Simulation summary

N-incorporated SiO2 on Si(110), Si dangling bond (backed by three Si, a centre of the Pb family) (charge 0; spin moment 1 μB; 0.8 Å into the Si from the interface; nearest its centre are Si at 0.0 Å, Si at 2.3 Å and Si at 2.3 Å) in a stack by PBEsol on HSE06 geometries (remark: atoms' shifts narrowly missed their lab check; one small model of the interface) => defect-induced initial-state ΔEB(Si 2p) for one atom at a distance of 0.0 Å from the defect center 0.15 eV, average initial-state Si 2p BE shift due to the defect for 2 atoms 2.3 Å from its center 0.03 eV, defect-induced initial-state ΔEB(Si 2p) for one atom at a distance of 2.4 Å from the defect center 0.03 eV, defect-induced initial-state ΔEB(O 1s) for one atom at a distance of 3.1 Å from the defect center 0.00 eV, defect-induced initial-state ΔEB(O 1s) for one atom at a distance of 3.4 Å from the defect center 0.01 eV, defect-induced initial-state ΔEB(Si 2p) for one atom at a distance of 3.7 Å from the defect center 0.02 eV